First-principles data

When an O atom (bonded to 2 In and 1 Ga; 3.58 Å from the defect) at an O vacancy (charge +2; the missing O was bonded to 2 In and 1 Zn; nearest metals In at 1.9 Å, In at 2.3 Å, Zn at 2.4 Å, Ga at 3.4 Å and Ga at 3.5 Å) in amorphous form of InGaZnO4 is calculated with DFT (r2SCAN) (remark: such values missed their lab check; a learned potential made the glass; includes a lasting rearrangement of the glass), the quadrupole coupling C_Q of ¹⁷O is 5.15 MHz and the field-gradient asymmetry η is 0.41.

We ran HSE06 on r2SCAN geometries on an O atom (bonded to 2 In and 2 Zn; 3.59 Å from the defect) at an O vacancy holding one H (charge +1; as H on metal; the missing O was bonded to 1 In, 1 Ga and 1 Zn; nearest metals Ga at 1.8 Å, In at 2.1 Å, Zn at 2.4 Å, In at 3.2 Å and Zn at 3.3 Å) in non-crystalline In–Ga–Zn oxide with [In]:[Ga]:[Zn] = 4:2:3 (remark: such values missed their lab check; a learned potential made the glass) and found that its quadrupole coupling C_Q of ¹⁷O is 2.65 MHz.

When an O atom (bonded to 2 In and 2 Ga at 1.88 to 2.41 Å) in non-crystalline In–Ga–Zn oxide with [In]:[Ga]:[Zn] = 1:2:1 (quenched, defect-free, sample ID 2) is calculated with r2SCAN with semicore states (remark: such values missed their lab check; a learned potential made the glass), the quadrupole coupling C_Q of ¹⁷O is 3.46 MHz.

We ran LAK on r2SCAN geometries on an O atom (bonded to 4 In; 3.24 Å from the defect) at an O vacancy (charge +2; the missing O was bonded to 3 In and 1 Ga; nearest metals In at 2.4 Å, In at 2.4 Å, In at 2.7 Å, Ga at 3.0 Å and Ga at 3.5 Å) in amorphous In-Ga oxide (In:Ga = 3:1) (remark: such values missed their lab check; a learned potential made the glass; includes a lasting rearrangement of the glass) and found that its quadrupole coupling C_Q of ¹⁷O is -1.86 MHz.

When an O atom (bonded to 1 In and 2 Ga; 3.57 Å from the defect) at an O vacancy holding one H (charge -1; as H on metal; the missing O was bonded to 3 In and 1 Ga; nearest metals In at 2.2 Å, In at 2.2 Å, Ga at 2.6 Å, In at 2.9 Å and In at 3.0 Å) in non-crystalline In–Ga–Zn oxide with [In]:[Ga]:[Zn] = 4:1:1 is calculated with DFT (r2SCAN) (remark: such values missed their lab check; a learned potential made the glass; metals trap two of the electrons, and in HSE06 such forms are almost never as stable as charge +1; includes a lasting rearrangement of the glass), the quadrupole coupling C_Q of ¹⁷O is 5.36 MHz and the field-gradient asymmetry η is 0.39.

When an O atom (neighbours Ga at 1.82 Å (which has 4 O), Zn at 2.05 Å (4 O), Zn at 2.12 Å (5 O), In at 2.18 Å (5 O); 2.57 Å from the defect) at an O vacancy (charge 0; the missing O was bonded to 2 In and 1 Ga; nearest metals In at 1.7 Å, In at 1.8 Å, Ga at 2.4 Å, In at 3.0 Å and Ga at 3.4 Å) in amorphous In-Ga-Zn oxide (In:Ga:Zn = 3:2:1) is calculated with HSE06 on r2SCAN geometries (remark: such values missed their lab check; a learned potential made the glass; the sign means little, as η is near 1), the quadrupole coupling C_Q of ¹⁷O is 2.51 MHz and the field-gradient asymmetry η is 0.95.

When an O atom (bonded to 2 Ga and 1 Zn; 3.14 Å from the defect) at an O vacancy (charge 0; the missing O was bonded to 3 Ga; nearest metals Ga at 1.5 Å, Ga at 1.9 Å, Ga at 2.5 Å, Ga at 3.1 Å and Ga at 3.5 Å) in a-Ga-Zn-O (cation ratio Ga:Zn = 5:1) is calculated with LAK on r2SCAN geometries (remark: such values missed their lab check; a learned potential made the glass), the quadrupole coupling C_Q of ¹⁷O is 1.95 MHz.

When an O atom (bonded to 2 In and 2 Zn; 3.06 Å from the defect) at an O vacancy (charge +2; the missing O was bonded to 4 In; nearest metals In at 2.1 Å, In at 2.3 Å, In at 2.3 Å, In at 2.6 Å and Zn at 3.0 Å) in a-In-Zn-O (cation ratio In:Zn = 1:1) is calculated with DFT (r2SCAN) (remark: such values missed their lab check; a learned potential made the glass), the quadrupole coupling C_Q of ¹⁷O is 3.09 MHz and the field-gradient asymmetry η is 0.68.

We ran HSE06 on r2SCAN geometries on an O atom (bonded to 2 In and 1 Ga; 3.30 Å from the defect) at an O vacancy holding two H (charge 0; as two H on metals; the missing O was bonded to 4 Ga; nearest metals Ga at 1.6 Å, Ga at 2.1 Å, Ga at 2.3 Å, Ga at 2.3 Å and Ga at 3.2 Å) in a-In-Ga-O (cation ratio In:Ga = 1:2) (remark: such values missed their lab check; a learned potential made the glass) and found that its quadrupole coupling C_Q of ¹⁷O is 4.65 MHz.

When an O atom (bonded to 3 Ga; to 4 Ga without the defect; 2.17 Å from the defect) at an O vacancy (charge 0; the missing O was bonded to 3 Ga; nearest metals Ga at 1.5 Å, Ga at 1.6 Å, Ga at 2.2 Å, Ga at 3.4 Å and Ga at 3.5 Å) in amorphous form of Ga2O3 is calculated with LAK on r2SCAN geometries (remark: such values missed their lab check; a learned potential made the glass), the quadrupole coupling C_Q of ¹⁷O is 5.05 MHz.

When an O atom (bonded to 3 In and 1 Zn at 1.99 to 2.28 Å) in a-In-Zn-O (cation ratio In:Zn = 2:1) (quenched, defect-free, sample ID 2) is calculated with HSE06 on r2SCAN geometries (remark: such values missed their lab check; a learned potential made the glass), the quadrupole coupling C_Q of ¹⁷O is -0.96 MHz.

When an O atom (neighbours Ga at 1.82 Å (which has 4 O), Ga at 1.84 Å (4 O), Zn at 2.12 Å (4 O); 2.24 Å from the defect) at an O vacancy (charge +2; the missing O was bonded to 1 Ga and 3 Zn; nearest metals Zn at 1.9 Å, Zn at 2.4 Å, Ga at 2.8 Å, Zn at 3.0 Å and Zn at 3.1 Å) in non-crystalline In–Ga–Zn oxide with [In]:[Ga]:[Zn] = 1:3:6 is calculated with HSE06 on r2SCAN geometries (remark: such values missed their lab check; a learned potential made the glass), the quadrupole coupling C_Q of ¹⁷O is 5.63 MHz and the field-gradient asymmetry η is 0.20.

We ran DFT (r2SCAN) on an O atom (bonded to 4 Ga; 2.56 Å from the defect) at an O vacancy (charge +2; the missing O was bonded to 1 In and 2 Ga; nearest metals Ga at 2.1 Å, Ga at 2.3 Å, Ga at 2.5 Å, In at 2.9 Å and Ga at 2.9 Å) in non-crystalline In–Ga–Zn oxide with [In]:[Ga]:[Zn] = 1:4:1 (remark: such values missed their lab check; a learned potential made the glass) and found that its quadrupole coupling C_Q of ¹⁷O is -2.18 MHz and its field-gradient asymmetry η is 0.82.

We ran DFT (r2SCAN) on an O atom (bonded to 2 In and 1 Ga; 3.45 Å from the defect) at interstitial H (charge +1; as a hydroxyl; nearest metals Zn at 2.4 Å, In at 2.5 Å, In at 2.8 Å, In at 3.0 Å and In at 3.1 Å) in non-crystalline In–Ga–Zn oxide with [In]:[Ga]:[Zn] = 5:1:3 (remark: such values missed their lab check; a learned potential made the glass) and found that its quadrupole coupling C_Q of ¹⁷O is 5.72 MHz and its field-gradient asymmetry η is 0.28.

We ran DFT (r2SCAN) on an O atom (bonded to 3 Ga; 3.58 Å from the defect) at an O vacancy holding one H (charge -1; as H on metal; the missing O was bonded to 2 In and 2 Zn; nearest metals In at 1.3 Å, In at 1.7 Å, In at 2.8 Å, Zn at 3.8 Å and Ga at 3.8 Å) in non-crystalline In–Ga–Zn oxide with [In]:[Ga]:[Zn] = 3:1:2 (remark: such values missed their lab check; a learned potential made the glass; metals trap two of the electrons, and in HSE06 such forms are almost never as stable as charge +1) and found that its quadrupole coupling C_Q of ¹⁷O is 5.89 MHz and its field-gradient asymmetry η is 0.21.

We ran DFT (r2SCAN) on an O atom (bonded to 4 In; 3.45 Å from the defect) at an O vacancy (charge 0; the missing O was bonded to 3 In and 1 Ga; nearest metals In at 2.1 Å, In at 2.1 Å, Ga at 2.2 Å, In at 2.4 Å and In at 2.6 Å) in non-crystalline In–Ga–Zn oxide with [In]:[Ga]:[Zn] = 3:1:1 (remark: such values missed their lab check; a learned potential made the glass; it may ionize in a larger cell) and found that its quadrupole coupling C_Q of ¹⁷O is -2.73 MHz and its field-gradient asymmetry η is 0.23.

When an O atom (of a hydroxyl; neighbours Ga at 1.97 Å (which has 5 O), Zn at 2.10 Å (4 O), Zn at 2.21 Å (4 O); H at 0.971 Å; 0.97 Å from the defect) at interstitial H (charge +1; as a hydroxyl; nearest metals Ga at 2.3 Å, Zn at 2.4 Å, Zn at 2.5 Å, Zn at 2.6 Å and In at 3.1 Å) in non-crystalline In–Ga–Zn oxide with [In]:[Ga]:[Zn] = 1:1:2 is calculated with LAK on r2SCAN geometries (remark: such values missed their lab check; a learned potential made the glass), the quadrupole coupling C_Q of ¹⁷O is -5.91 MHz and the field-gradient asymmetry η is 0.38.